Calculated properties

We ran the Bethe-Salpeter equation for an X-ray absorption spectrum (on r²SCAN's bands) on Ga3SiCN3 [#6] and found that its C K-edge XANES first-peak cross section (BSE) is 2.50 Mb.

When HgC4F6 [P-1] is calculated with the Bethe-Salpeter equation for an X-ray absorption spectrum (on r²SCAN's bands) (remark: at one of C's 2 sites), the C K-edge XANES first-peak cross section (BSE) is 7.00 Mb.

When C2Cl4F2 [#12] is calculated with the Bethe-Salpeter equation for an X-ray absorption spectrum (on r²SCAN's bands), the C K-edge XANES first-peak cross section (BSE) is 9.70 Mb.

When ZnCN2 [I-42d] is calculated with the Bethe-Salpeter equation for an X-ray absorption spectrum (on r²SCAN's bands), the C K-edge XANES first-peak cross section (BSE) is 13.9 Mb.

We ran the Bethe-Salpeter equation for an X-ray absorption spectrum (on r²SCAN's bands) on RbSr(CO3)F [#187] and found that its C K-edge XANES first-peak cross section (BSE) is 8.90 Mb.

When Al4C2SeS [#82] is calculated with the Bethe-Salpeter equation for an X-ray absorption spectrum (on r²SCAN's bands), the C K-edge XANES first-peak cross section (BSE) is 3.00 Mb.

We ran the Bethe-Salpeter equation for an X-ray absorption spectrum (on r²SCAN's bands) on tetrafluoroethylene [#14] and found that its C K-edge XANES first-peak cross section (BSE) is 7.10 Mb.

We ran the Bethe-Salpeter equation for an X-ray absorption spectrum (on r²SCAN's bands) on otavite (cadmium carbonate) and found that its C K-edge XANES first-peak cross section (BSE) is 8.80 Mb.